Simulation summary

Formula, Symmetry, Method, Result
Ti3PSe3, I4132, r2SCAN meta-GGA, opaque-surface solar absorptance α_sol 54 %; light transmittance τ_v of a 10 nm layer 42 %; avg. Im ε_inter for λ from 800 to 2500 nm 29
K3Cu2ZnF9 (potassium copper zinc fluoride), #5, r2SCAN+U, ΔE_hull 10 meV/atom; crystal density 4.02 g/cm3
Rb2SrCd2Te4 (rubidium strontium cadmium telluride), #12, r2SCAN+rVV10 shifted to the HSE06 gap, zero-frequency electronic refractive index 2.37; electronic part of the relative permittivity (ε_el) 5.59; n(589 nm) 2.61; Δn(λ → ∞) 0.063; birefringence (λ = 589 nm) 0.045; absorption threshold for vertical transitions at α = 1 μm⁻¹ 2.30 eV
Ti-Nb-Ru compound Ti2Nb3Ru, #194, r2SCAN meta-GGA, density of electronic states at ε_F 0.55 per eV per atom
Sr4AlP4 (strontium aluminum phosphide), #137, r2SCAN+rVV10, volume 27.2 Å³ per atom
ordered NiIn0.5Al0.5, #123, r2SCAN meta-GGA, real relative permittivity (n² − k²) at 633 nm 4.1; ε_2 at 633 nm 12
FrGaHP3O10, #5, r2SCAN meta-GGA, ΔE_hull 0.0 meV/atom; crystal density 3.92 g/cm3; formation energy with SOC -2.259 eV atom⁻¹
CaMnSe2, R-3m, r2SCAN shifted to the HSE06 gap, refractive index at 589 nm (E ⊥ c) 2.58; real part of the refractive index for E ∥ c at 589 nm 2.55